Calculated properties

Compound; System; Method; Remark; Net spin on the atom (in its Voronoi cell) [electrons]; Net s spin on the atom (in its PAW sphere) [electrons]; Net p spin on the atom (in its PAW sphere) [electrons]; Net d spin on the atom (in its PAW sphere) [electrons]
silicon; rhenium in an interstitial position, charge 0, spin 1/2, about D2 symmetry, nucleus: Si with 4 Si at 2.35 to 2.39 Å and 1 Re at 2.72 Å, 2.72 Å from the atom with the most spin, mean of 2 alike, the higher in isotropic coupling's size of 2 such; hybrid DFT (HSE06); sensitive to the k-mesh; 0.007; -0.003; -0.010; 0.007